Simulation summary

Within rev-vdW-DF2, Ca4S3OCl4 (C2) (remark: doubtful: the cell and its end members may not have kept one structure) is found to have an energy of mixing from CaOCl and CaSCl in the C2/m structure of -2.513 meV/atom.

Within optB88-vdW, Ca2SOCl2 (C2) (remark: doubtful: it includes the strain energy of another functional's geometry) is found to have an energy of mixing from CaOCl and CaSCl in the C2/m structure of -25.96 meV/atom.